According to r2SCAN meta-GGA, Ti6Nb2N8Te (Cmmm) has a net moment of 0.00 μB/atom.
At the r²SCAN+U level, GeMo₂O₅(010) (C2/c) shows a surface energy of 1.36 J/m2.
According to r²SCAN+rVV10, CuCd₂InSe₄ (I-42m) has an energy of formation of -0.62 eV/atom.
According to r2SCAN meta-GGA, La₁₂IrIn₄(111) (Im-3m) has a surface energy of 0.76 J/m2.
At the r²SCAN+rVV10 level, ordered K₀.₅Na₂.₅As (Immm) shows an energy of formation of -0.47 eV/atom.
According to r²SCAN+U, K₂Ba₂Ni₃TeO₁₂ (P-3m1) has a bulk modulus of 70 GPa.
According to r2SCAN meta-GGA, the (010) surface of Be11PtSe12 (Fdd2) (remark: perhaps lowered by a distortion) has a surface energy of 0.05 J/m2.
According to r²SCAN+rVV10, CaY₂HfSe₆ (C2/m) has a volume of 28.0 Å³/atom.
At the r2SCAN meta-GGA level, LaNiPb₃(131) (Cmmm) (spin-restricted) shows a work function of 3.70 eV.
According to HSE06 hybrid DFT, Sr₂GaRuO₆ (I4/m) has a calculated band gap of 2.28 eV.
According to r2SCAN meta-GGA, Ni₃Ru₂Al₆(101) (Immm) (spin-restricted) has a surface energy of 2.16 J/m2.
According to r2SCAN meta-GGA, Ag at an interstitial site in BaInF₅ (P2₁/c) (remark: may include the filling of a band) has a binding energy of one added Ag atom of -3.19 eV.